First-principles data

crystal; case; functional; remark; result
Cl on Se's site in free-standing monolayer 1T-PtSe2; -; rev-vdW-DF2; not checked against measurements; formation energy when neutral (from Cl2 gas and solid Se) 0.32 eV
gaseous P2; name: diphosphorus; binary-encounter-Bethe (BEB) theory on Hartree-Fock orbitals with an ωB97M-V threshold; not checked against measurements; "peak total electron-impact ionization cross section 7.46 Å²; electron energy at the peak of the ionization cross section 54 eV"
single Cu atom on suspended graphene with a hexavacancy (one C6 ring missing) whose 6 rim atoms are each saturated with one F; -; rev-vdW-DF2 on r2SCAN+rVV10 geometries; "the same calculation in r2SCAN+rVV10 missed its lab check; a lower state that displaces an atom of the sheet isn't counted"; "binding energy (at its deepest site, against the free atom, positive if bound) 0.44 eV; energy relative to an adatom on the pristine sheet (at its deepest site) -0.06 eV"
Al(C2H5)2(dmap) adsorbed on Al/Ni-terminated NiAl(110); dmap: 1-dimethylamino-2-propoxide; rev-vdW-DF2; this method missed its lab check on binding energies; "harmonic free energy of adsorption at 10 Pa (200 °C) -0.21 eV; harmonic free energy of adsorption at 10 Pa (300 °C) 0.09 eV; harmonic free energy of adsorption at 10 Pa (400 °C) 0.40 eV"
gas-phase reaction Ir(EtCp)(C2H4)2 + NH3 → Ir(NH2)(C2H4)2 + EtCpH; -; transition-state theory on ωB97M-V//PBE0-D3(BJ); "not checked against measurements; the saddle lies below the separated products; the barrier from the reactants' complex may be much higher"; "log10 of the rate per molecule in s⁻¹ under 100 Pa of the co-reactant (200 °C) -17.6; log10 of the rate per molecule in s⁻¹ under 100 Pa of the co-reactant (300 °C) -14.3; log10 of the rate per molecule in s⁻¹ under 100 Pa of the co-reactant (400 °C) -11.9"
an isolated pair of neutral Mn and Ni atoms; lowest electronic state found, spin-unrestricted; scalar-relativistic r2SCAN; -; "expectation value of S² (0.25 Å apart) 3.76; expectation value of S² (0.3 Å apart) 3.77; expectation value of S² (0.35 Å apart) 3.76; expectation value of S² (0.4 Å apart) 3.76; expectation value of S² (0.45 Å apart) 0.75; expectation value of S² (0.5 Å apart) 3.76"
gas-phase reaction Cu(hfac)(PMe3) → Cu(hfac) + PMe3; hfac: hexafluoroacetylacetonato; a collision-limit estimate on PBE0-D3(BJ); not checked against measurements; "log10 of an upper bound on the high-pressure rate constant in s⁻¹ (200 °C) -4.1; log10 of an upper bound on the high-pressure rate constant in s⁻¹ (300 °C) -0.3; log10 of an upper bound on the high-pressure rate constant in s⁻¹ (400 °C) 2.5"
the reaction Rh(acac)(CO)* → Rh(CO)* + acac* on Rh(211); acac: acetylacetonate; RPBE//rev-vdW-DF2; -; activation barrier from the adsorbed reactant 0.47 eV